DFT results

Formula	System	Method	Remark	Result
gas-phase conversion of SiH(CH3)3 to SiI(CH3)3 via protonolysis by HI with release of H2	-	ωB97M-V//ωB97X-D3(BJ)	-	quantum tunnelling correction factor at 100 °C from the Eckart model for the highest transition state 1.2; quantum tunnelling correction factor at 200 °C from the Eckart model for the highest transition state 1.1; quantum tunnelling correction factor at 300 °C from the Eckart model for the highest transition state 1.1; quantum tunnelling correction factor at 400 °C from the Eckart model for the highest transition state 1
gas-phase protolysis Rh(cod)Cp + HI → Rh(cod)I + CpH	cod: 1,5-cyclooctadiene	ωB97M-V//ωB97X-D3(BJ)	-	quantum tunnelling correction factor at 100 °C from the Eckart model for the highest transition state 1; quantum tunnelling correction factor at 200 °C from the Eckart model for the highest transition state 1; quantum tunnelling correction factor at 300 °C from the Eckart model for the highest transition state 1; quantum tunnelling correction factor at 400 °C from the Eckart model for the highest transition state 1
gas-phase reaction MoH2Cp2 + cyclo[OSiH2OSiH2OSiH2] → MoH(OSiH2OSiH2OSiH3)Cp2	second reactant: a molecular model of a siloxane ring of three Si; surface modeled: silica	ωB97M-V//ωB97X-D3(BJ)	-	quantum tunnelling correction factor at 100 °C from the Eckart model for the highest transition state 1.1; quantum tunnelling correction factor at 200 °C from the Eckart model for the highest transition state 1.1; quantum tunnelling correction factor at 300 °C from the Eckart model for the highest transition state 1.1; quantum tunnelling correction factor at 400 °C from the Eckart model for the highest transition state 1
gas-phase reaction HfCpCl3 + SiF(OH)(OSiH3)2 → Hf(OSiF(OSiH3)2)Cl3 + CpH	second reactant: a molecular model of a silanol beside a fluoride; surface modeled: silica	ωB97M-V//ωB97X-D3(BJ)	another of the model's groups binds in the highest saddle, which may lie too low	quantum tunnelling correction factor at 100 °C from the Eckart model for the highest transition state 3; quantum tunnelling correction factor at 200 °C from the Eckart model for the highest transition state 1.9; quantum tunnelling correction factor at 300 °C from the Eckart model for the highest transition state 1.6; quantum tunnelling correction factor at 400 °C from the Eckart model for the highest transition state 1.4
the gas-phase reaction Ru(chd)(CO)2 + Si(OH)2(OSiH3)2 → RuH(OSi(OH)(OSiH3)2)(chd)(CO)2	second reactant: a molecular model of a geminal silanol; surface modeled: silica; chd: 1,3-cyclohexadiene	ωB97M-V//ωB97X-D3(BJ)	-	quantum tunnelling correction factor at 100 °C from the Eckart model for the highest transition state 2.8; quantum tunnelling correction factor at 200 °C from the Eckart model for the highest transition state 1.8; quantum tunnelling correction factor at 300 °C from the Eckart model for the highest transition state 1.5; quantum tunnelling correction factor at 400 °C from the Eckart model for the highest transition state 1.3
gas-phase reaction MoOF4 + Si(NH2)4 → Mo(OSi(NH2)3)(NH2)F4	second reactant: a molecular model of an amino group; surface modeled: silicon nitride	ωB97M-V//ωB97X-D3(BJ) (ωB97X-V for some structures)	-	quantum tunnelling correction factor at 100 °C from the Eckart model for the highest transition state 1; quantum tunnelling correction factor at 200 °C from the Eckart model for the highest transition state 1; quantum tunnelling correction factor at 300 °C from the Eckart model for the highest transition state 1; quantum tunnelling correction factor at 400 °C from the Eckart model for the highest transition state 1
oxidative addition CuCl(g) + H2(g) → CuH2Cl(g)	-	ωB97M-V//ωB97X-D3(BJ)	-	triplet-path quantum tunneling correction factor (Eckart method, highest TS, T = 100 °C) 3.8; triplet-path quantum tunneling correction factor (Eckart method, highest TS, T = 200 °C) 2.1; triplet-path quantum tunneling correction factor (Eckart method, highest TS, T = 300 °C) 1.7; triplet-path quantum tunneling correction factor (Eckart method, highest TS, T = 400 °C) 1.4
gas-phase conversion of ScCl3 to Sc(HCOO)Cl2 via protonolysis by HCOOH with release of HCl	-	ωB97M-V//ωB97X-D3(BJ)	-	quantum tunnelling correction factor at 100 °C from the Eckart model for the highest transition state 1; quantum tunnelling correction factor at 200 °C from the Eckart model for the highest transition state 1; quantum tunnelling correction factor at 300 °C from the Eckart model for the highest transition state 1; quantum tunnelling correction factor at 400 °C from the Eckart model for the highest transition state 1
silylation channel of the gas-phase SiH2Cl2 + SiH4 reaction leading to SiH3SiHCl2 + H2	-	ωB97M-V//ωB97X-D3(BJ)	-	quantum tunnelling correction factor at 100 °C from the Eckart model for the highest transition state 4.9; quantum tunnelling correction factor at 200 °C from the Eckart model for the highest transition state 2.4; quantum tunnelling correction factor at 300 °C from the Eckart model for the highest transition state 1.7; quantum tunnelling correction factor at 400 °C from the Eckart model for the highest transition state 1.5
the gas-phase silylation RuCl2(CO)3 + SiH4 → Ru(SiH3)Cl(CO)3 + HCl	-	ωB97M-V//ωB97X-D3(BJ)	-	quantum tunnelling correction factor at 100 °C from the Eckart model for the highest transition state 0.92; quantum tunnelling correction factor at 200 °C from the Eckart model for the highest transition state 0.92; quantum tunnelling correction factor at 300 °C from the Eckart model for the highest transition state 0.92; quantum tunnelling correction factor at 400 °C from the Eckart model for the highest transition state 0.92
SiCl(CH3)3 + BH3 → SiHCl(CH3)2 + BH2CH3 (gas-phase ligand exchange)	-	ωB97M-V//ωB97X-D3(BJ)	-	quantum tunnelling correction factor at 100 °C from the Eckart model for the highest transition state 1; quantum tunnelling correction factor at 200 °C from the Eckart model for the highest transition state 1; quantum tunnelling correction factor at 300 °C from the Eckart model for the highest transition state 1; quantum tunnelling correction factor at 400 °C from the Eckart model for the highest transition state 1
gas-phase reaction SiCl(CH3)3 + Si(NH2)(OSiH3)3 → Si(CH3)3(NH2) + SiCl(OSiH3)3	second reactant: a molecular model of an amino group on oxide; surface modeled: silicon oxynitride	ωB97M-V//ωB97X-D3(BJ)	-	quantum tunnelling correction factor at 100 °C from the Eckart model for the highest transition state 1; quantum tunnelling correction factor at 200 °C from the Eckart model for the highest transition state 1; quantum tunnelling correction factor at 300 °C from the Eckart model for the highest transition state 1; quantum tunnelling correction factor at 400 °C from the Eckart model for the highest transition state 1
gas-phase conversion of MoF6 to Mo(HCOO)F5 via protonolysis by HCOOH with release of HF	-	ωB97M-V//ωB97X-D3(BJ) (ωB97X-V for some structures)	-	quantum tunnelling correction factor at 100 °C from the Eckart model for the highest transition state 1; quantum tunnelling correction factor at 200 °C from the Eckart model for the highest transition state 1; quantum tunnelling correction factor at 300 °C from the Eckart model for the highest transition state 1; quantum tunnelling correction factor at 400 °C from the Eckart model for the highest transition state 1
gas-phase reaction Hf(CH3O)3Cp + cyclo[NHSiH2NHSiH2] → Hf(cyclo[NSiH2NHSiH2])(CH3O)2Cp + CH3OH	second reactant: a molecular model of a silazane ring of two Si; surface modeled: silicon nitride	ωB97M-V//ωB97X-D3(BJ)	-	quantum tunnelling correction factor at 100 °C from the Eckart model for the highest transition state 1.1; quantum tunnelling correction factor at 200 °C from the Eckart model for the highest transition state 1.1; quantum tunnelling correction factor at 300 °C from the Eckart model for the highest transition state 1.1; quantum tunnelling correction factor at 400 °C from the Eckart model for the highest transition state 1
the gas-phase reaction SiCl3(CH2CH2CH3) + SiF(OSiH3)3 → SiFCl2(CH2CH2CH3) + SiCl(OSiH3)3	second reactant: a molecular model of a fluoride; surface modeled: silica	ωB97M-V//ωB97X-D3(BJ)	-	quantum tunnelling correction factor at 100 °C from the Eckart model for the highest transition state 1; quantum tunnelling correction factor at 200 °C from the Eckart model for the highest transition state 1; quantum tunnelling correction factor at 300 °C from the Eckart model for the highest transition state 1; quantum tunnelling correction factor at 400 °C from the Eckart model for the highest transition state 1
the gas-phase addition MoO2I2 + SiH4 → MoH(O)(SiH3O)I2	-	ωB97M-V//ωB97X-D3(BJ)	-	quantum tunnelling correction factor at 100 °C from the Eckart model for the highest transition state 1.1; quantum tunnelling correction factor at 200 °C from the Eckart model for the highest transition state 1.1; quantum tunnelling correction factor at 300 °C from the Eckart model for the highest transition state 1; quantum tunnelling correction factor at 400 °C from the Eckart model for the highest transition state 1
gas-phase reaction MoCl5 + Si(OCH3)(OSiH3)3 → Mo(CH3O)Cl4 + SiCl(OSiH3)3	second reactant: a molecular model of a methoxy group; surface modeled: silica	ωB97M-V//ωB97X-D3(BJ)	-	quantum tunnelling correction factor at 100 °C from the Eckart model for the highest transition state 1; quantum tunnelling correction factor at 200 °C from the Eckart model for the highest transition state 1; quantum tunnelling correction factor at 300 °C from the Eckart model for the highest transition state 1; quantum tunnelling correction factor at 400 °C from the Eckart model for the highest transition state 1
gas-phase protolysis Pt(MeCp)(CH3)3 + CH3OH → Pt(CH3O)(CH3)3 + MeCpH	MeCpH: 1-methylcyclopentadiene	ωB97M-V//ωB97X-D3(BJ)	-	quantum tunnelling correction factor at 100 °C from the Eckart model for the highest transition state 1; quantum tunnelling correction factor at 200 °C from the Eckart model for the highest transition state 1; quantum tunnelling correction factor at 300 °C from the Eckart model for the highest transition state 1; quantum tunnelling correction factor at 400 °C from the Eckart model for the highest transition state 1
oxidative addition RhCl(PF3)(g) + CH3CH2I(g) → Rh(C2H5)ClI(PF3)(g)	-	ωB97M-V//ωB97X-D3(BJ)	-	Eckart transmission coefficient at 100 °C for the highest-energy transition state of the singlet path 1; Eckart transmission coefficient at 200 °C for the highest-energy transition state of the singlet path 1; Eckart transmission coefficient at 300 °C for the highest-energy transition state of the singlet path 1; Eckart transmission coefficient at 400 °C for the highest-energy transition state of the singlet path 1
the gas-phase reaction Mo(cyclo[CH2CHCHCHCHCHCH])(CO)2 + cyclo[NHSiH2NHSiH2] → MoH(cyclo[CH2CHCHCHCHCHCH])(cyclo[NSiH2NHSiH2])(CO)2	second reactant: a molecular model of a silazane ring of two Si; surface modeled: silicon nitride	ωB97M-V//ωB97X-D3(BJ)	-	quantum tunnelling correction factor at 100 °C from the Eckart model for the highest transition state 1.5; quantum tunnelling correction factor at 200 °C from the Eckart model for the highest transition state 1.3; quantum tunnelling correction factor at 300 °C from the Eckart model for the highest transition state 1.2; quantum tunnelling correction factor at 400 °C from the Eckart model for the highest transition state 1.2
gas-phase reaction HfCpCl3 + cyclo[OSiH2OSiH2OSiH2] → Hf(OSiH2OSiH2OSiH2Cl)CpCl2	second reactant: a molecular model of a siloxane ring of three Si; surface modeled: silica	ωB97M-V//ωB97X-D3(BJ)	-	quantum tunnelling correction factor at 100 °C from the Eckart model for the highest transition state 1; quantum tunnelling correction factor at 200 °C from the Eckart model for the highest transition state 1; quantum tunnelling correction factor at 300 °C from the Eckart model for the highest transition state 1; quantum tunnelling correction factor at 400 °C from the Eckart model for the highest transition state 1
gas-phase oxidative addition Ir(MeCp) + CH4 → IrH(MeCp)(CH3)	-	ωB97M-V//ωB97X-D3(BJ)	-	Eckart transmission coefficient at 100 °C for the highest-energy transition state of the singlet path 1; Eckart transmission coefficient at 200 °C for the highest-energy transition state of the singlet path 1; Eckart transmission coefficient at 300 °C for the highest-energy transition state of the singlet path 1; Eckart transmission coefficient at 400 °C for the highest-energy transition state of the singlet path 1
gas-phase ligand exchange Ir(EtCp)(cod) + Al(CH3)3 → Ir(CH3)(cod) + Al(EtCp)(CH3)2	cod: 1,5-cyclooctadiene	ωB97M-V//ωB97X-D3(BJ)	-	quantum tunnelling correction factor at 100 °C from the Eckart model for the highest transition state 1; quantum tunnelling correction factor at 200 °C from the Eckart model for the highest transition state 1; quantum tunnelling correction factor at 300 °C from the Eckart model for the highest transition state 1; quantum tunnelling correction factor at 400 °C from the Eckart model for the highest transition state 1
NbF5 + Si2H6 → NbHF4 + SiH3SiH2F (gas-phase ligand exchange)	-	ωB97M-V//ωB97X-D3(BJ)	-	quantum tunnelling correction factor at 100 °C from the Eckart model for the highest transition state 1.1; quantum tunnelling correction factor at 200 °C from the Eckart model for the highest transition state 1; quantum tunnelling correction factor at 300 °C from the Eckart model for the highest transition state 1; quantum tunnelling correction factor at 400 °C from the Eckart model for the highest transition state 1
the gas-phase protolysis Ru(EtCp)(dmpd) + CH3OH → Ru(CH3O)(dmpd) + EtCpH	EtCpH: 1-ethylcyclopentadiene, dmpd: 2,4-dimethylpentadienyl	ωB97M-V//ωB97X-D3(BJ)	-	quantum tunnelling correction factor at 100 °C from the Eckart model for the highest transition state 1; quantum tunnelling correction factor at 200 °C from the Eckart model for the highest transition state 1; quantum tunnelling correction factor at 300 °C from the Eckart model for the highest transition state 1; quantum tunnelling correction factor at 400 °C from the Eckart model for the highest transition state 1
the gas-phase ligand exchange SiF4 + BH3 → SiHF3 + BH2F	-	ωB97M-V//ωB97X-D3(BJ)	-	quantum tunnelling correction factor at 100 °C from the Eckart model for the highest transition state 1; quantum tunnelling correction factor at 200 °C from the Eckart model for the highest transition state 1; quantum tunnelling correction factor at 300 °C from the Eckart model for the highest transition state 1; quantum tunnelling correction factor at 400 °C from the Eckart model for the highest transition state 1
abstraction reaction MoO2Cl2 + SiCl3 → MoO2Cl + SiCl4 in the gas phase	-	ωB97M-V//ωB97X-D3(BJ)	-	quantum tunnelling correction factor at 100 °C from the Eckart model for the highest transition state 1; quantum tunnelling correction factor at 200 °C from the Eckart model for the highest transition state 1; quantum tunnelling correction factor at 300 °C from the Eckart model for the highest transition state 1; quantum tunnelling correction factor at 400 °C from the Eckart model for the highest transition state 1
Rh(CH2CHCH2)3 + AlH(CH3)2 → RhH(CH2CHCH2)2 + Al(CH2CHCH2)(CH3)2 (gas-phase ligand exchange)	-	ωB97M-V//ωB97X-D3(BJ)	-	quantum tunnelling correction factor at 100 °C from the Eckart model for the highest transition state 1.1; quantum tunnelling correction factor at 200 °C from the Eckart model for the highest transition state 1; quantum tunnelling correction factor at 300 °C from the Eckart model for the highest transition state 1; quantum tunnelling correction factor at 400 °C from the Eckart model for the highest transition state 1
gas-phase abstraction Pt(acac)2 + OH → Pt(CH3C(O)CHC(CH2)O)(acac) + H2O	acac: acetylacetonate	ωB97M-V//ωB97X-D3(BJ)	-	quantum tunnelling correction factor at 100 °C from the Eckart model for the highest transition state 0.70; quantum tunnelling correction factor at 200 °C from the Eckart model for the highest transition state 0.72; quantum tunnelling correction factor at 300 °C from the Eckart model for the highest transition state 0.74; quantum tunnelling correction factor at 400 °C from the Eckart model for the highest transition state 0.75
abstraction reaction WF6 + CH3 → WF5 + CH3F in the gas phase	-	ωB97M-V//ωB97X-D3(BJ)	-	quantum tunnelling correction factor at 100 °C from the Eckart model for the highest transition state 1.9; quantum tunnelling correction factor at 200 °C from the Eckart model for the highest transition state 1.5; quantum tunnelling correction factor at 300 °C from the Eckart model for the highest transition state 1.3; quantum tunnelling correction factor at 400 °C from the Eckart model for the highest transition state 1.2
gas-phase abstraction Ru(C2H5)Cp(CO)2 + CH3 → Ru(C2H4)Cp(CO)2 + CH4	-	ωB97M-V//ωB97X-D3(BJ)	-	quantum tunnelling correction factor at 100 °C from the Eckart model for the highest transition state 7.8; quantum tunnelling correction factor at 200 °C from the Eckart model for the highest transition state 3.3; quantum tunnelling correction factor at 300 °C from the Eckart model for the highest transition state 2.2; quantum tunnelling correction factor at 400 °C from the Eckart model for the highest transition state 1.8
the gas-phase insertion TiCl4 + SiCl2 → Ti(SiCl3)Cl3	-	ωB97M-V//ωB97X-D3(BJ)	-	quantum tunnelling correction factor at 100 °C from the Eckart model for the highest transition state 1; quantum tunnelling correction factor at 200 °C from the Eckart model for the highest transition state 1; quantum tunnelling correction factor at 300 °C from the Eckart model for the highest transition state 1; quantum tunnelling correction factor at 400 °C from the Eckart model for the highest transition state 1